* Cd2MgS2Te (No. 44): SCAN0 calculated smallest direct gap 2.645 eV
* LaBi2O4Br (No. 123), +1.6% axial strain in the [100] direction: DFT (PBEsol) (remark: without LO-TO splitting) highest-frequency Γ mode without LO–TO splitting 495 1/cm
* Pd5Ge (No. 12), constrained to the Cu5Ge lattice: DFT (PBEsol) (remark: without LO-TO splitting) highest-frequency Γ mode without LO–TO splitting 348 1/cm
* In3AlP3As (No. 38), -1.2% (010) biaxial strain: SCAN+rVV10 calculated E_gap 1.37 eV
* LiScSTe (No. 156): LDA+SOC calculated smallest direct gap 0.901 eV
* W2CuPt (No. 47): DFT (PBEsol) compression modulus 285 GPa
* Nb5Fe (No. 123), -0.8% (001) biaxial strain: MACE-MPA-0 (machine-learned potential) E_strain 2.021 meV per atom, average in-plane stress (tensile positive) -2.407 GPa
* TaAu2 (No. 191): HSE06 hybrid DFT atomic volume 17.1 Å³ per atom
* Ag2CoSnS4 (No. 121), under biaxial strain of +1.6% in the (100) plane, other dimensions fixed: PBEsol+DMFT largest screened d-shell local moment in the paramagnetic phase 2.848 μ_B, largest unscreened (instantaneous) d-shell local moment 2.885 μ_B
* CaGd2InS (No. 123): MS0 (remark: not the ground state) atomic volume 29.0 Å³ per atom
* MnFe (No. 187): DFT (PBEsol) DOS within ~0.2 eV of EF 1.138 states/eV per atom, mean Fermi speed 3.557 10⁵ m/s, arithmetic mean of the Voigt and Reuss shear moduli 182.5 GPa, polycrystalline Young's modulus (Hill) 460.1 GPa, C11 551.8 GPa, C12 227.3 GPa
* Ga2Al3O8 (No. 12): MACE-MPA-0 (machine-learned potential) atomic volume 10.1 Å³ per atom
* ScCdNi4 (No. 216), +2% axial strain in the [001] direction: DFT-LDA atomic volume 12.7 Å³ per atom
* aluminium vanadate (No. 216), -2% (001) biaxial strain: DFT-LDA (remark: without LO-TO splitting) highest-frequency Γ mode without LO–TO splitting 1064 1/cm
* ZrTiNi2Ge4 (No. 99): DFT (PBEsol) (remark: without LO-TO splitting) highest-frequency Γ mode without LO–TO splitting 276 1/cm
* RbKS5 (No. 8), pressurized to 4.5 GPa: r2SCAN meta-GGA frequency of the lowest Γ-point optical mode (negative values denote imaginary frequencies) 61.28 1/cm, ⟨ε∞⟩ 4.535, long-wavelength refractive index n∞ averaged over polarisation directions 2.129